DFT results

Compound; Space group; Case; Theory; Longest distance from Co to its first shell of neighbours [Å]; Mean transverse strain [%]
orthorhombic Ti3Co2Si3; Cmcm; -2.4% strain applied along the [010] axis; DFT-r2SCAN; 2.336; 0.725